Calculated properties

Task: estimate the r2SCAN+rVV10 result for one triplet O2 molecule in Al₂O₃ (amorphous) (at one cell's lowest site, centred 2.23 Å from the nearest atom of the undisturbed glass, closest contact O to O 2.41 Å) (remark: not checked against measurements; a learned potential made the glass; the search can miss sites where the gas takes an electron or reacts).
Answer: binding energy of the dissolved species in the host (free gas as zero, negative if bound) 0.51 eV and ZPE correction to the solution energy 0.05 eV

Q: What does r²SCAN give for a Zn atom (neighbours O at 1.90, 1.96, 1.98 and 1.98 Å; nearest metal In at 3.06 Å; 2.43 Å from the defect) at interstitial H (charge +1; as a hydroxyl; nearest metals Zn at 2.4 Å, Zn at 2.4 Å, In at 2.6 Å, Ga at 2.7 Å and In at 2.9 Å) in amorphous 5:1:6 indium-gallium-zinc oxide (remark: such values missed their lab check; a learned potential made the glass)?
A: The ⁶⁷Zn C_Q is 10.3 MHz and the asymmetry parameter of the nuclear quadrupole interaction is 0.46.